DFT-r2SCAN predicts that Ge2 S1 Se3 Y6 (C2/m) has a principal EFG component V_zz at the Ge site of -0.60 ×10²¹ V/m², a η_Q(Ge) of 0.29, an abs(C_Q) for Ge of 2.84 MHz, a highest pure quadrupole resonance frequency of germanium of 0.471 MHz, a principal EFG component V_zz at the S site of -1.23 ×10²¹ V/m² and a η_Q(S) of 0.05.

r2SCAN+U predicts that Cu3 F12 Pu1 Rb2 (P-1) has a net spin moment of 0.2 μB per atom.

DFT-r2SCAN predicts that Ir1 Pt5 Ti6 (C2/m) has a plasma frequency of 4.24 eV, a Fermi-surface rms average of v_F of 4.25 ×10⁵ m/s, a ρ_0λ product of 12.7 ×10⁻¹⁶ Ω m², an ω_p,min of 3.87 eV, a largest principal value of ω_p of 4.54 eV and a ρλ along the most favorable axis of 11.3 ×10⁻¹⁶ Ω m².

DFT-r2SCAN gives C1 Ca1 Co1 (P-1) a ΔH_f of -0.1 eV per atom.

r2SCAN+rVV10 gives C11H17NO (C2) a mean atoms-in-molecules (AIM) charge on C of 0.11 e, a mean atoms-in-molecules (AIM) charge on H of 0.06 e, a mean atoms-in-molecules (AIM) charge on O of -1.20 e and a mean atoms-in-molecules (AIM) charge on N of -1.09 e.

r2SCAN+rVV10 gives C2H4LiN5O6 (C2/c) a minimum oxygen–hydrogen bond distance d_min of 0.97 Å, a minimum oxygen–nitrogen bond distance d_min of 1.22 Å, a minimum carbon–nitrogen bond distance d_min of 1.33 Å and a minimum lithium–oxygen bond distance d_min of 2.01 Å.

DFT-r2SCAN gives Cu4 Pd3 Pt1 (P4/mmm) (remark: metallic, and in good metals electrons carry most of the heat) a K/μ of 4.45, a longitudinal sound velocity of 4.44 km/s, a transverse sound velocity of 1.85 km/s, an average sound velocity of 2.09 km/s, a Debye temperature T_D of 263 K and a minimum lattice thermal conductivity κ_min of 0.81 W m-1 K-1.

DFT-r2SCAN gives Al1 La2 Ni2 (C2/c) a computed band-gap energy of 0.0 eV.